First-principles data

We ran r²SCAN+rVV10 on a top Zn atom (originally bonded to 4 F and 1 O) carrying 2 THF on fluorinated ZnO(10-10) in the wurtzite structure, 11.9×10¹⁴ F/cm² (1.34 nm² cell) (remark: the surface is metastable, as it has a lower form) and found that its Bader charge of the Zn atom is 1.44 e, its combined Bader charge of the ligands is 0.19 e, its displacement of the Zn atom toward the vacuum is 1.50 Å, its shortest bond length between the Zn atom and the surface is 2.01 Å and its remaining surface coordination of the Zn atom, ligands excluded is 3.